Simulation summary

AsBaCu (P63/mmc) was studied in r2SCAN with spin–orbit coupling (remark: The undoped crystal's own electrons and holes change the coefficient by 10 μV/K or more up to 10²⁰ per cm³ at 300 K, up to 10²⁰ at 600 K and up to 10²⁰ at 900 K, and the second set's often at heavier doping and lower temperature too. Those values, of which some even have their sign reversed, hang on the overlap, and on giving electrons and holes the same relaxation time. r2SCAN can close a real gap. HSE06 gives these bands a gap of 0.10 eV), where its undoped Seebeck coefficient (900 K) equals 8 μV/K.
Within HSE06 with spin–orbit coupling, MgO6Pd2Pt (Cmmm) is found to have a undoped Seebeck coefficient (c, 300 K) of 354 μV/K, a undoped Seebeck coefficient (c, 600 K) of 333 μV/K and a undoped Seebeck coefficient (c, 900 K) of 265 μV/K.
CuGeIrS4 (Imma) was studied in HSE06 with spin–orbit coupling, where its undoped Seebeck coefficient (a, 900 K) equals -595 μV/K, its undoped Seebeck coefficient (b, 900 K) equals -55 μV/K and its undoped Seebeck coefficient (c, 900 K) equals -552 μV/K.
Bi2S4Sn3Te2 (R-3m) was studied in r2SCAN with spin–orbit coupling (remark: The undoped crystal's own electrons and holes change the coefficient by 10 μV/K or more up to 10¹⁹ per cm³ at 300 K, up to 10²⁰ at 600 K and up to 10²⁰ at 900 K, and the second set's often at heavier doping and lower temperature too. Those values hang on the gap, and on giving electrons and holes the same relaxation time. r2SCAN usually makes a gap too narrow. HSE06 gives these bands a gap of 0.12 eV), where its undoped Seebeck coefficient (a, 300 K) equals -8 μV/K, its undoped Seebeck coefficient (a, 600 K) equals 0 μV/K, its undoped Seebeck coefficient (a, 900 K) equals 3 μV/K, its undoped Seebeck coefficient (c, 300 K) equals 220 μV/K, its undoped Seebeck coefficient (c, 600 K) equals 224 μV/K and its undoped Seebeck coefficient (c, 900 K) equals 150 μV/K.
Within HSE06 with spin–orbit coupling, α-O2Pb is found to have a undoped Seebeck coefficient (c, 300 K) of -386 μV/K, a undoped Seebeck coefficient (c, 600 K) of -190 μV/K and a undoped Seebeck coefficient (c, 900 K) of -138 μV/K.
Within r2SCAN with spin–orbit coupling, As2SeS2 (P21/c) (remark: The undoped crystal's own electrons and holes change the coefficient by 10 μV/K or more up to 10¹⁸ per cm³ at 900 K, and the second set's often at heavier doping and lower temperature too. Those values hang on the gap, and on giving electrons and holes the same relaxation time. r2SCAN usually makes a gap too narrow. HSE06 gives these bands a gap of 1.80 eV) is found to have a undoped Seebeck coefficient (second, 900 K) of -45 μV/K, a undoped Seebeck coefficient (third, 600 K) of 67 μV/K and a undoped Seebeck coefficient (third, 900 K) of 22 μV/K.
BrIn5S5 (Pmn21) was studied in r2SCAN with spin–orbit coupling, where its undoped Seebeck coefficient (600 K) equals -223 μV/K.
LaTe3 (Cmcm) was studied in r2SCAN with spin–orbit coupling (remark: The undoped crystal's own electrons and holes change the coefficient by 10 μV/K or more up to 10²¹ per cm³ at 300 K, up to 10²¹ at 600 K and up to 10²¹ at 900 K, and the second set's often at heavier doping and lower temperature too. Those values, of which some even have their sign reversed, hang on the overlap, and on giving electrons and holes the same relaxation time. r2SCAN can close a real gap. HSE06 gives these bands no gap), where its undoped Seebeck coefficient (a, 600 K) equals -4 μV/K, its undoped Seebeck coefficient (a, 900 K) equals -6 μV/K, its undoped Seebeck coefficient (b, 300 K) equals 10 μV/K and its undoped Seebeck coefficient (b, 600 K) equals 49 μV/K.
Within HSE06 with spin–orbit coupling, Ba2Bi2Sr (Cmc21) is found to have a undoped Seebeck coefficient (c, 600 K) of -12 μV/K.
Within HSE06 with spin–orbit coupling, Ga2S3 (R-3m) is found to have a undoped Seebeck coefficient (600 K) of -453 μV/K and a undoped Seebeck coefficient (900 K) of -311 μV/K.
orthorhombic BaCu2S2 was studied in r2SCAN with spin–orbit coupling, where its undoped Seebeck coefficient (a, 600 K) equals -328 μV/K, its undoped Seebeck coefficient (b, 600 K) equals -328 μV/K and its undoped Seebeck coefficient (c, 600 K) equals 606 μV/K.
Within HSE06 with spin–orbit coupling, Bi3In5S12 (C2/m) is found to have a undoped Seebeck coefficient (second, 900 K) of -11 μV/K.
Within r2SCAN with spin–orbit coupling, Cd4MgS5 (R3m) is found to have a undoped Seebeck coefficient (900 K) of -760 μV/K.
MgOs3B4 (Cmcm) was studied in HSE06 with spin–orbit coupling, where its undoped Seebeck coefficient (300 K) equals 0 μV/K, its undoped Seebeck coefficient (600 K) equals -2 μV/K and its undoped Seebeck coefficient (900 K) equals -2 μV/K.
IrS2 (Pnma) was studied in HSE06 with spin–orbit coupling, where its undoped Seebeck coefficient (600 K) equals 76 μV/K.
Bi2O2S (Pnnm) was studied in HSE06 with spin–orbit coupling, where its undoped Seebeck coefficient (a, 600 K) equals -721 μV/K, its undoped Seebeck coefficient (b, 600 K) equals -1054 μV/K and its undoped Seebeck coefficient (c, 600 K) equals -385 μV/K.